First-principles data

With r2SCAN+rVV10, we obtain for the (201) surface of YVO3 (space group Pnma) (remark: may be polar) a surface energy of 1.83 J/m2.
Calculations on MgZn2Te3 (space group Cc) with DD-RSH-CAM with spin-orbit coupling yield a calculated excess of the least direct gap over the band gap by DD-RSH-CAM of 0.00 eV.
Calculations on Cu$_7$Cr$_8$SnO$_{32}$ (space group P-1, #2) with r2SCAN+U yield a net magnetic moment of 0.10 μB/atom.
With r2SCAN, we obtain for the CaYMg$_6$(010) surface (space group Amm2, #38) a work function of 3.28 eV.